Calculated properties

r²SCAN+SOC predicts that RhAl6Ge2 in P-62m has an energy of formation of -0.25 eV/atom.
DFT (PBEsol) gives the (100) surface of tetragonal Co1 Pt1 in P4/nmm, no. 129 (10.7 Å thick film) a density of states within about 0.2 eV of the Fermi level of 1.010 states/eV per atom, a spin polarisation near the Fermi level of -45.75 % and a largest spin moment on one atom of 2.011 μB.
BEEF-vdW predicts that monoclinic As1 H1 Sr1 in P2<sub>1</sub>/m, no. 11 (remark: doubtful: it includes the strain energy of another functional's geometry) has an energy of formation of -0.71 eV/atom.
DFT (PBEsol) predicts that orthorhombic Ru6 Ta1 Ti1 in Pmm2, no. 25 has a density of states within about 0.4 eV of the Fermi level of 1.080 states/eV per atom and a highest zone-centre vibration of the computed cell of 239.1 cm⁻¹.
MS-PBEl gives CrRh2 in I4/mmm (remark: doubtful: it includes the strain energy of another functional's geometry) an energy of formation of -0.02 eV/atom.
HSE12 gives the (10-10) surface of hexagonal Al3 Pt1 Si2 Y3 in P-62m, no. 189 (17.8 Å thick film) a density of states within about 0.2 eV of the Fermi level of 0.219 states/eV per atom.
hybrid DFT (HSE06) gives a neutral Nb vacancy (site 1 of 2) in α-NbO2 in I41/a (48-atom cell, Nb-rich) (remark: doubtful: it includes the strain energy of another functional's geometry) a defect formation energy of 3.75 eV.
DFT (PBEsol) predicts that rhombohedral Al3 Cu2 Ni2 in R3m, no. 160 has an elastic constant C33 of 277.2 GPa, an elastic constant C44 of 62.82 GPa, a Poisson's ratio (Hill average) of 0.314, a longitudinal speed of sound in a polycrystal of 5.903 km/s, a transverse speed of sound in a polycrystal of 3.075 km/s and an elastic Debye temperature of 440.1 K.